hcp palladium in P63/mmc, sheared by +6.75% between the [1-100] and [0001] axes
functional: r2SCAN
lowest optical phonon at the zone centre (negative if imaginary): 50.53 cm⁻¹